Computed values

Crystal & Space group & Case & Method & Remark & Result \\
\hline
OH-terminated amorphous SiO2 (4.1 OH nm⁻²) & - & reaction O-H* + Ge2H6 → O-GeH3* + GeH4, 1.45 nm² cell, gas at 10 Pa & transition-state theory on ωB97M-V//r²SCAN+rVV10 & r2SCAN+rVV10 missed its lab check on sticking probabilities; one patch of a glass that a learned potential made; the slab has a lower form; with estimated vibrations & log10 of the rate constant of the reaction from the adsorbed state in s⁻¹ (250 °C) -9.5 \\
CH2 adsorbed on the Al-terminated RuAl(100) surface & - & - & RPBE//rev-vdW-DF2 & the same calculation in rev-vdW-DF2 missed its lab check & formation energy (against CH4(g) and H2(g)) 1.33 eV \\
gaseous Nb(SH) & - & name: (sulfanyl)niobium & ωB97X-D3(BJ) & - & zero-point energy 0.224 eV \\
amorphous InGaZnO4 quenched at 3 K/ps & - & O atom (bonded to 1 Ga and 3 Zn at 1.89 to 2.06 Å), defect-free, quenched sample 1 & r²SCAN with semicore states & such values missed their lab check; a learned potential made the glass; the sign means little, as η is near 1 & quadrupole coupling C_Q of ¹⁷O 2.24 MHz \\
rhombohedral MoS2 & - & Sn atom occupying a S lattice site, on the 3a site with 3 Mo neighbours at a mean 2.40 Å & G₀W₀@r²SCAN + r²SCAN+rVV10 relaxation energies & not converged with the cell's size; not checked against measurements & transition level above valence band (-1/-2) 0.98 eV \\
the reaction SiF* + H* → HF* + Si* on W(110) & - & - & optB88-vdW//rev-vdW-DF2 & the same calculation in rev-vdW-DF2 missed its lab check; a lower path, on which other bonds change too, may exist & activation barrier from the separately adsorbed reactants 2.63 eV \\
surface reaction CF2C(O)O_ads → CFC(O)O_ads + F_ads on single-crystal Ir(111) & - & - & r²SCAN+rVV10//rev-vdW-DF2 & the same calculation in rev-vdW-DF2 missed its lab check & activation barrier from the adsorbed reactant 0.58 eV \\
the reaction MoF6(g) + 3/2 CH3OH(g) → Mo(s) + 3/2 CO(g) + 6 HF(g) & - & - & ωB97M-V with measured sublimation enthalpies & this method missed its lab check & reaction enthalpy at 298 K 0.94 eV \\
O vacancy in amorphous In–Ga–Zn–O with a cation ratio In:Ga:Zn of 1:3:2 & - & mean over samples & r²SCAN + transition-state theory & a learned potential made the glass; not checked against measurements & activation energy of the defect's diffusivity (charge +2, 100 to 400 °C) 1.50 eV \\
In2O3 with an amorphous structure & - & O atom (bonded to 4 In; 2.53 Å from the defect) at an O vacancy (charge 0; the missing O was bonded to 4 In; nearest metals In at 2.0 Å, In at 2.0 Å, In at 2.4 Å, In at 2.7 Å and In at 4.0 Å) & DFT (r2SCAN) & such values missed their lab check; a learned potential made the glass; it may ionize in a larger cell & quadrupole coupling C_Q of ¹⁷O 1.12 MHz; field-gradient asymmetry η 0.83 \\
gas-phase reaction Sc(guan)3 → Sc(guan)2 + guan & - & guan: N,N'-diisopropyl-2-dimethylamidoguanidinato & PBE0-D3(BJ) & - & Sc-N distance to the leaving ligand in the reactant 2.214 Å; total Wiberg-Mayer bond order to the leaving ligand 0.84; Bader charge on the leaving ligand in the reactant -0.70 e; electronic dissociation energy to unrelaxed fragments 552 kJ/mol \\
amorphous-phase Si3N4 & - & one H2 molecule, at one cell's bottleneck, centred 1.38 Å from the nearest atom of the undisturbed glass, closest contact H to N 1.92 Å & rev-vdW-DF2 on r²SCAN+rVV10 geometries & not checked against measurements; a learned potential made the glass; for the intact gas, which may also react with the glass; the gas reacts beyond the saddle & barrier to permeation (highest point of the easiest path through the glass, relative to the free gas) 2.68 eV; barrier to diffusion (highest point of the easiest path through the glass, relative to the lowest site) 2.60 eV \\
gas-phase reaction Al(C2H5)2Br → AlH(C2H5)Br + C2H4 & - & - & r²SCAN-D4//PBE0-D3(BJ) & the same calculation in ωB97M-V missed its lab check on main-group barriers; the saddle lies below the separated products & activation enthalpy at 298 K (one step) 120.5 kJ/mol \\
reaction Al(CH3CH(CH2)CH3)2(CH3)* → Al(CH3CH(CH2)CH3)2* + CH3* on Al-terminated Al3Ti(110) & - & - & r²SCAN+rVV10//rev-vdW-DF2 & the same calculation in rev-vdW-DF2 missed its lab check; no saddle, as the path falls straight to the products; further bonds break past the saddle; the top lies below the separated reactants or products & energy of the proposed path's top above the adsorbed reactant -0.01 eV; energy of the proposed path's top relative to the gas-phase reactant -1.12 eV \\
electron-impact fragmentation of BiF5 gas into the cation BiF4⁺ and the atomic anion F⁻ & - & - & B2GP-PLYP-D3(BJ)//ωB97X-D3(BJ) & not checked against measurements & thermochemical threshold energy at 0 K 10.43 eV \\
the gas-phase dissociative electron attachment e⁻ + ZrH2 → ZrH + H⁻ & - & - & PBE0-D3(BJ)//ωB97X-D3(BJ) & not checked against measurements; a ground state's spin is unsure & thermochemical threshold energy at 0 K 2.28 eV \\
gaseous Mo(O)Et & - & name: ethyloxomolybdenum & B2GP-PLYP-D3(BJ)//ωB97X-D3(BJ) & not checked against measurements; spin-contaminated & vertical electron affinity 0.53 eV \\
the gas-phase reaction Rh(C5Me5)(cod) → Rh(cod) + C5Me5 & - & cod: 1,5-cyclooctadiene & a collision-limit estimate on ωB97M(2)//PBE0-D3(BJ) & not checked against measurements; far from the other functionals & log10 of an upper bound on the high-pressure rate constant in s⁻¹ (200 °C) -26.7; log10 of an upper bound on the high-pressure rate constant in s⁻¹ (300 °C) -18.3; log10 of an upper bound on the high-pressure rate constant in s⁻¹ (400 °C) -12.4 \\
amorphous indium gallium zinc oxide with an atomic ratio of In:Ga:Zn = 3:1:1 & - & O atom (of a hydroxyl; neighbours Zn at 2.01 Å (which has 4 O), In at 2.13 Å (6 O), In at 2.63 Å (5 O); H at 0.973 Å; 0.97 Å from the defect) at interstitial H (charge -1; as a hydroxyl; nearest metals In at 2.5 Å, Zn at 2.7 Å, In at 2.7 Å, In at 2.8 Å and In at 3.1 Å) & HSE06 ΔSCF on r²SCAN geometries & a learned potential made the glass; it may ionize in a larger cell; metals trap two of the electrons, and in HSE06 such forms are almost never as stable as charge +1; includes a lasting rearrangement of the glass; without the cell's charged background, about 0.2 eV higher per unit of positive charge & core-level O 1s binding-energy shift (relative to its element's mean in the defect-free film) 0.73 eV \\
dimerized Si(100) (2×1) with a monolayer of F, one on each dimer atom & - & C atom (in C5H5N; bonded to H and 2 C; one of 3 alike) of reacted pyridine (inserted into a surface Si-Si bond), coverage 0.85 per nm² & PBEsol ΔSCF on r²SCAN+rVV10 geometries & not checked against measurements; other products may be lower & core-level C 1s binding-energy shift (relative to C bonded to H and 2 C in gaseous pyridine, 1.39 and 1.39 Å from its heavy neighbours) -0.91 eV \\
[MoOF5(OH)]²⁻(aq) & - & pentagonal bipyramidal, singlet & ωB97M-V/SMD//B3LYP-D4 with no outer waters & - & HOMO energy -10.631 eV; LUMO energy (may be a diffuse state) -0.024 eV; continuum solvation energy -850.5 kJ/mol; dipole moment (about the center of mass) 3.26 D \\
orthorhombic rhodium silicide (Rh2Si) & Pnma & (010) top surface, current in that plane and perpendicular to [100], single crystal with fully diffuse surfaces & r²SCAN + a Boltzmann size-effect model & not checked against measurements; its bulk resistivity comes from a calculation that missed its lab check & thin-film resistivity at 295 K (5 nm thick) 50.6 μΩ cm; thin-film resistivity at 295 K (10 nm thick) 46.2 μΩ cm; thin-film resistivity at 295 K (20 nm thick) 44.1 μΩ cm \\
gaseous GeHBr2⁺ & - & cation of: dibromogermyl radical & ωB97M-V//ωB97X-D3(BJ) & - & ground-state spin multiplicity 1 \\
CHCH(O)CHC* + O* → CCHCH(C)O* + OH* on Ru(0001) & - & - & harmonic transition-state theory on optB88-vdW//rev-vdW-DF2 & the same calculation in rev-vdW-DF2 missed its lab check on barriers & log10 of the forward rate constant in s⁻¹ (200 °C, per site at unit coverages) -2.9; log10 of the forward rate constant in s⁻¹ (300 °C, per site at unit coverages) 0.0; log10 of the forward rate constant in s⁻¹ (400 °C, per site at unit coverages) 2.0; log10 of the backward rate constant in s⁻¹ (300 °C, per site at unit coverages) 3.9 \\